crystal, space group, system, theory, remark, result
Li₂RhSb (lithium rhodium antimonide), F-43m, -, HSE06, -, bulk modulus 94 GPa
PtTeO₄, I-4, -, MACE-MPA-0 (machine-learned potential), without LO-TO splitting, highest zone-center phonon 570 cm-1
Cs₃KRb₂Au₃Cl₃, Cm, -, r2SCAN, -, volume 41.2 Å³/atom
Ti₅Te (titanium telluride), Cmmm, -, LDA, doubtful: it includes the strain energy of another functional's geometry, formation energy -0.23 eV/atom
GeSi₂, I4₁/amd, at 1.5 GPa, r2SCAN, -, lowest optical phonon at the zone centre (negative if imaginary) 115.1 cm⁻¹; mean lattice thermal conductivity at 300 K 73.08 W/(m K); lattice thermal conductivity across the c axis at 300 K 81.94 W/(m K); mean lattice thermal conductivity at 300 K with a single isotope of each element 85.61 W/(m K)
MgCa₂F₆ (magnesium calcium fluoride), P-31m, -3% uniaxial strain along [0001], HSE06, -, calculated band gap 8.97 eV
Ba₂HfFeO₆ (barium hafnium iron oxide), Fm-3m, -, HSE06, -, magnetic moment 0.40 μB/atom
Sc2Ti2O7, C2/m, -, HSE06, -, calculated smallest direct gap 5.571 eV